First-principles data

Formula  Symmetry  System  Theory  Result
ZnHf₃O  Cmcm  gap: HSE06  r2SCAN+rVV10, with independent particles  absorber thickness for OD = 3 at λ = 193 nm 64 nm; index of refraction of the film at 193 nm 1.73; extinction coefficient κ of the film at a wavelength of 193 nm 1.67
D88 Zr₅Si₃(112̄2) slab  -  -  r2SCAN  WF 3.6 eV
Rb5Bi2Sb2  C2/m  -  r2SCAN+rVV10  modulus of rigidity 8 GPa; Young's modulus E 20 GPa
Zn₂CdMg₂S₅  I4̄m2  -  HSE06  computed VBM–CBM gap 3.4 eV